DFT results

- Nb2AsP [Imm2, No. 44]: DFT-PBE (remark: doubtful) DOS within ~0.2 eV of EF 0.176 states/eV per atom, Fermi velocity averaged over the Fermi surface 3.099 10⁵ m/s
- WGeSi [Cmcm], (001) surface, 6.9 Å film: DFT (r2SCAN) DOS within ~0.2 eV of EF 0.606 states/eV per atom
- Ti2FeS4 [C2/m, No. 12]: DFT (LDA) DOS within ~0.2 eV of EF 0.517 states/eV per atom
- Ge2Al2S5 [P-3m1], sheet, 2 layers: DFT-PBEsol (remark: doubtful) DOS within ~0.2 eV of EF 0.036 states/eV per atom